Compound, System, Theory, Seebeck coefficient at 600 K (doping 1e+18 per cm³) [μV/K], Seebeck coefficient at 600 K (doping 1e+19 per cm³) [μV/K], Seebeck coefficient at 600 K (doping 1e+20 per cm³) [μV/K], Seebeck coefficient at 600 K (doping 1e+21 per cm³) [μV/K]
scheelite ThGeO4, holes, r2SCAN with spin–orbit coupling, 840, 642, 443, 247